[vdW-DF2] AgNCO (P2₁/m, no. 11), Ru replacing Ag, 1 in 8 (remark: doubtful): calculated width of the largest electronic gap close to E_F = 0.977 eV
[PBEsol] Zn₅S₂SeTe₂ (R3m, no. 160): min. optical phonon freq. at Γ (imag. as negative) = 32.91 cm⁻¹
[PET-OMat-S (machine-learned potential)] Ag-Cu-Au compound Ag₁₀Cu₃Au (Pm, no. 6): E_f = 0.03 eV atom⁻¹
[r²SCAN+rVV10] Sr₂Mn₂O₅ (strontium manganese oxide) (Pbam, no. 55), Pb replacing Mn, 1 in 8 (remark: not the ground state): total spin moment per cell = 27 Bohr magnetons, largest atomic spin magnetic moment = 3.327 Bohr magnetons